## LaPdZn2Si [Imm2]
PBEsol results
longitudinal wave velocity of the polycrystalline aggregate: 4.550 km s⁻¹
polycrystalline transverse sound velocity: 2.233 km s⁻¹
Debye temperature from elastic constants: 283.3 K

## YCuSnSe2S [Cc]
r2SCAN results
orientationally averaged effective hole mass (harmonic average): 1.011 m_0
shear modulus (VRH average): 19.55 GPa
E_VRH: 50.12 GPa
maximum phonon frequency at Γ (simulation cell): 270.3 1/cm
YCuSnS3–YCuSnSe3 mixing energy (Ama2 endmembers as reference): 1.797 meV atom⁻¹
VRH Poisson's ratio: 0.282